Computed values

Formula, Case, Method, Remark, Result
amorphous-phase InGaZnO4, "O atom (bonded to 1 In, 1 Ga and 1 Zn; 4.00 Å from the defect) at an O vacancy holding two H (charge 0; as one H on metal and a hydroxyl; the missing O was bonded to 3 In; nearest metals In at 2.0 Å, In at 2.1 Å, In at 2.3 Å, Zn at 3.0 Å and Zn at 3.2 Å)", LAK on r2SCAN geometries, such values missed their lab check; a learned potential made the glass; it may ionize in a larger cell; includes a lasting rearrangement of the glass, ¹⁷O NMR quadrupolar coupling parameter C_Q 3.41 MHz
acetic acid adsorbed on bare rutile TiO2(110), "coverage 0.87 per nm², intact", r2SCAN+rVV10, "at best metastable, as a reacted form is lower in r2SCAN+rVV10", "min. d(O–Ti), adsorbate O to surface Ti 2.04 Å; shortest O-H···O hydrogen bond length, from the adsorbate's H to the acceptor 1.46 Å; largest O-H bond length change, adsorbed minus free molecule 0.078 Å; largest C-O bond length change, adsorbed minus free molecule -0.070 Å; largest-magnitude change in C-C bond length on adsorption (signed) -0.006 Å"